crystal  case  method  remark  result
breaking of the Si-N bond by HF₂⁻(aq) in SiN_x modeled as the cluster Si(NH₂)₂(OH)-NHSiH₃  no further explicit waters, etchant at 1 mol/L, associative path  ωB97M-V/C-PCM//B3LYP-D4  this method missed its lab check; probably overstates the barrier, as another protonated group would leave first; with so few waters the barrier may be far off; ωB97M-V's Si-N barriers are far below those from measured etch rates  Gibbs energy of activation at 25 °C taken as the largest increase from the reactants or any preceding minimum 66.4 kJ/mol; log10 k (Eyring, per bond, k in s⁻¹, 25 °C, 1 M etchant) 1.2
neutral aqueous hydrolysis of SiH(OH)₂-H at the Si–H bond  neat H₂O, associative path, 3 added explicit H₂O  ωB97M-V/C-PCM//B3LYP-D4  this method missed its lab check  Gibbs energy of activation at 25 °C taken as the largest increase from the reactants or any preceding minimum 106.4 kJ/mol; decadic logarithm of the Eyring–Polanyi rate per bond in s⁻¹ at 25 °C in neat water -5.8